At the DD-PBE0 on HSE06 geometries level, Mg at the Al position next to C at the Al position in alpha-Al2O3 (charge +1, spin 1/2, about C1 symmetry, nucleus: Al with 6 O at 1.82 to 1.99 Å, 1.82 Å from the atom with the most spin) shows a quadrupole coupling constant CQ(²⁷Al) of -3.20 MHz and a spin density integrated over the atom's Voronoi cell of -0.007 electrons.